Calculations on a V_H center in KNa2O2H in No. 107 with HSE06 hybrid DFT yield a transition level above valence band (+1/0) of 1.00 eV, a transition level below conduction band (+1/0) of 2.85 eV, a transition level above valence band (0/-1) of 1.12 eV and a transition level below conduction band (0/-1) of 2.72 eV.
Calculations on a Nb_i center in ferroelectric lithium metaniobate in No. 161 with r²SCAN with HSE06 band edges yield a transition level above valence band (+3/+1) of 4.33 eV, a transition level below conduction band (+3/+1) of 0.71 eV, a transition level above valence band (+1/-1) of 4.35 eV and a transition level below conduction band (+1/-1) of 0.69 eV.
With DD-RSH-CAM, we obtain for a Sb_i center in Sb2S3 (antimony(III) sulfide) in No. 12 a transition level above valence band (+3/+1) of 1.05 eV and a transition level below conduction band (+3/+1) of 0.70 eV.
With r²SCAN with HSE06 band edges, we obtain for a N_i center in TiMg4N4 in No. 2 a transition level above valence band (+2/+1) of 0.81 eV.
With DD-RSH-CAM, we obtain for N on Te's site in Ag2HgSnTe2S2 in C2 a transition level above valence band (0/-1) of 0.10 eV and a transition level below conduction band (0/-1) of 0.68 eV.
With r²SCAN+rVV10 with HSE06 band edges, we obtain for Mg on Cu's site in AgCu2NbSe4 in P-42m (remark: further charges may be stable) a transition level above valence band (0/-1) of 1.89 eV and a transition level below conduction band (0/-1) of 0.13 eV.
Calculations on a W_i center in diamond-cubic germanium with DD-RSH-CAM yield a transition level above valence band (+2/+1) of 0.03 eV, a transition level below conduction band (+2/+1) of 0.66 eV, a transition level above valence band (+1/0) of 0.46 eV and a transition level below conduction band (+1/0) of 0.23 eV.
Calculations on interstitial O in Li4SeO5 in C2/c with r²SCAN with HSE06 band edges (remark: further charges may be stable) yield a transition level above valence band (0/-2) of 2.98 eV and a transition level below conduction band (0/-2) of 1.83 eV.
Calculations on the Ca_La-Si_Al associate in rhombohedral lanthanum aluminum oxide with PBE0 yield a transition level above valence band (+1/0) of 0.51 eV.
Calculations on a V_Se center in BiAsSe3 in No. 11 (site 2e at 0.58 0.25 0.37) with HSE06 hybrid DFT (remark: further charges may be stable; By its imaginary polar vibration the perfect crystal would distort at 0 K, and these numbers are for the undistorted form) yield a transition level above valence band (+2/0) of 0.55 eV and a transition level below conduction band (+2/0) of 0.19 eV.
With r²SCAN with HSE06 band edges, we obtain for a Zr_i center in ZrO2 (zirconium oxide) in No. 137 (remark: further charges may be stable) a transition level above valence band (+4/+2) of 3.74 eV and a transition level below conduction band (+4/+2) of 1.97 eV.
Calculations on an O_As center in SrAs in No. 189 (site 4h at 1/3 2/3 0.21) with DD-RSH-CAM (remark: further charges may be stable) yield a transition level above valence band (+1/-1) of 0.33 eV and a transition level below conduction band (+1/-1) of 0.53 eV.
Calculations on an In_i center in chalcopyrite copper indium ditelluride with r²SCAN+rVV10 with HSE06 band edges yield a transition level above valence band (+3/+1) of 0.20 eV, a transition level below conduction band (+3/+1) of 0.82 eV, a transition level above valence band (+1/0) of 1.01 eV and a transition level below conduction band (+1/0) of 0.01 eV.
Calculations on a V_O center in double perovskite barium indium niobate with r²SCAN with HSE06 band edges (remark: further charges may be stable) yield a transition level above valence band (+2/0) of 3.09 eV, a transition level below conduction band (+2/0) of 2.03 eV, a transition level below conduction band (0/-1) of 0.50 eV and a transition level below conduction band (-1/-2) of 0.27 eV.
Calculations on Nb on Sn's site in SnS2 in R-3m (site 6c at 0 0 0.44) with HSE06 hybrid DFT yield a transition level above valence band (0/-1) of 1.91 eV and a transition level below conduction band (0/-1) of 0.36 eV.
Calculations on a H_i center in ordered BeSn0.5Ge0.5As2 in No. 82 with HSE06 hybrid DFT yield a transition level above valence band (+1/-1) of 0.86 eV and a transition level below conduction band (+1/-1) of 0.44 eV.
Calculations on Te vacancy in YAlTeO6 in P-31c with r²SCAN with HSE06 band edges yield a transition level above valence band (+3/+2) of 1.37 eV, a transition level below conduction band (+3/+2) of 4.26 eV, a transition level above valence band (+2/+1) of 2.13 eV and a transition level below conduction band (+2/+1) of 3.50 eV.
Calculations on As vacancy in BeCdSn2As4 in I-4 with DD-RSH-CAM yield a transition level above valence band (+1/0) of 0.07 eV, a transition level below conduction band (+1/0) of 0.79 eV, a transition level above valence band (0/-1) of 0.35 eV and a transition level below conduction band (0/-1) of 0.52 eV.
Calculations on a Si_Se center in Ag2CaSiSe4 in No. 23 with HSE06 hybrid DFT (remark: further charges may be stable) yield a transition level above valence band (-1/-2) of 0.19 eV and a transition level below conduction band (-1/-2) of 0.61 eV.
With DD-RSH-CAM, we obtain for a H_i center in half-Heusler PtDySb (remark: further charges may be stable; 4f levels left out) a transition level above valence band (+1/-1) of 0.08 eV and a transition level below conduction band (+1/-1) of 0.60 eV.
With DD-RSH-CAM, we obtain for an Al_Ge center in GeS (germanium(II) sulfide) in No. 11 (remark: further charges may be stable; The perfect crystal gains by a distortion that a defect or a carrier set off in another calculation, so it is probably unstable at 0 K, and these numbers are for the undistorted form) a transition level above valence band (+1/-1) of 0.14 eV and a transition level below conduction band (+1/-1) of 0.25 eV.
Calculations on a Cr_Bi center in TlBiS2 (thallium bismuth disulfide) in No. 166 with DD-RSH-CAM yield a transition level above valence band (0/-1) of 0.45 eV and a transition level below conduction band (0/-1) of 0.23 eV.
Calculations on As on C's site next to Ge on C's site in C in Fd-3m with r2SCAN meta-GGA (remark: As_C–Ge_C(-1) is lower with its parts further apart) yield a transition level above valence band (0/-1) of 4.63 eV.
Calculations on a H_i center in CdCu2GeSe2S2 in No. 5 with HSE06 hybrid DFT (remark: further charges may be stable) yield a transition level above valence band (+1/-1) of 1.11 eV and a transition level below conduction band (+1/-1) of 0.09 eV.
With HSE06 hybrid DFT, we obtain for a Zr_Cu center in ZrCuKSe3 in No. 63 (remark: further charges may be stable) a transition level above valence band (+3/+1) of 0.85 eV and a transition level below conduction band (+3/+1) of 0.17 eV.
With r²SCAN with HSE06 band edges, we obtain for a Ti_Nb center in NbAlBaO5 in No. 15 (remark: further charges may be stable) a transition level above valence band (+1/-1) of 1.22 eV and a transition level below conduction band (+1/-1) of 3.26 eV.
Calculations on a V_Se center in SrTeSe3 in No. 62 (site 4c at 0.47 0.25 0.12) with HSE06 hybrid DFT (remark: further charges may be stable) yield a transition level above valence band (+2/0) of 0.13 eV and a transition level below conduction band (+2/0) of 0.22 eV.
Calculations on a H_i center in half-Heusler BiNiSc with HSE06 hybrid DFT (remark: further charges may be stable) yield a transition level above valence band (+1/-1) of 0.10 eV and a transition level below conduction band (+1/-1) of 0.16 eV.
Calculations on a Gd_Sn center in ordered Sn0.125Ge0.875Te in No. 160 with r²SCAN+rVV10 with HSE06 band edges (remark: further charges may be stable; 4f levels left out) yield a transition level above valence band (+1/0) of 0.55 eV and a transition level below conduction band (+1/0) of 0.00 eV.
Calculations on V on Hf's site in cotunnite HfO2 in Pnma with r²SCAN with HSE06 band edges yield a transition level above valence band (+1/0) of 1.67 eV, a transition level below conduction band (+1/0) of 3.31 eV, a transition level above valence band (0/-1) of 2.34 eV, a transition level below conduction band (0/-1) of 2.64 eV, a transition level above valence band (-1/-2) of 4.33 eV and a transition level below conduction band (-1/-2) of 0.65 eV.
Calculations on N on S's site in Mg2HgCdS4 in I-42m with r²SCAN with HSE06 band edges yield a transition level above valence band (0/-1) of 0.75 eV and a transition level below conduction band (0/-1) of 1.84 eV.
Calculations on the Si_Al-V_O associate in theta-aluminium oxide with PBE0 yield a transition level above valence band (+1/0) of 5.89 eV and a transition level above valence band (0/-1) of 6.41 eV.